Formula & Space group & Theory & Theoretical band gap [eV] \\
\hline
Cs2OsO4 & I-42d & HSE06 & 2.21 \\